{"formula": "LiBO2", "sg": "I-42d", "xc": "DFT (r2SCAN)", "strongest infrared line [cm⁻¹]": 855, "strength of the strongest infrared line [km/mol per formula unit]": 993, "strength per volume of all the infrared lines [km/mol per Å³]": 119.39, "highest vibration at Γ, without the longitudinal shift [cm⁻¹]": 969}